Simulation summary

NbWMo6 [P4/mmm] by DFT-PBEsol => density of states within about 0.2 eV of the Fermi level 0.523 states/eV per atom
In4Sb3Se [Pmm2], on the lattice of Sc4Sb3Se by DFT-r2SCAN => density of states within about 0.2 eV of the Fermi level 0.353 states/eV per atom
AgNiS<sub>2</sub> [P6<sub>3</sub>/mmc], +1.5% biaxial strain in the (0001) plane by DFT-PBEsol => density of states within about 0.2 eV of the Fermi level 0.629 states/eV per atom, energy relative to the unstrained cell 3.194 meV/atom, mean in-plane stress, positive in tension 2.080 GPa
Fe<sub>4</sub>CoPd<sub>3</sub> [P4/mmm] by MS1 => density of states within about 0.2 eV of the Fermi level 0.579 states/eV per atom, spin polarisation near the Fermi level -55.33 %, largest spin moment on one atom 3.205 μB
ZrSc<sub>2</sub>Pt<sub>3</sub>In<sub>3</sub> [Amm2] by DFT-HSE06 => density of states within about 0.2 eV of the Fermi level 0.411 states/eV per atom
LaAu<sub>4</sub>In<sub>2</sub> [I4/mmm] by DFT-HSE06 => density of states within about 0.2 eV of the Fermi level 0.273 states/eV per atom
NbPtCu4 [F-43m], +3.6% biaxial strain in the (001) plane, other dimensions held by DFT-PBEsol => density of states within about 0.2 eV of the Fermi level 0.621 states/eV per atom, energy relative to the unstrained cell 43.41 meV/atom, mean in-plane stress, positive in tension 13.95 GPa
ZrNb2C2 [Immm] by DFT-r2SCAN => density of states within about 0.2 eV of the Fermi level 0.298 states/eV per atom